compound & symmetry & case & functional & result \\
\hline
Zr$_{5}$CoSb$_{3}$ & #193 & (0001) face & DFT-r2SCAN & workfunction 3.34 eV \\
CaGdO$_{2}$ & #166 & - & DFT-r2SCAN & maximum local moment m$_{max}$ 6.95 μ_B; saturation magnetic polarisation J$_{s}$ 0.00 T; abs((N_↑ − N_↓)/(N_↑ + N_↓)) at E$_{F}$ 0.00 %; energy of the lowest non-ferromagnetic order relative to the ferromagnetic state -30 meV per magnetic atom \\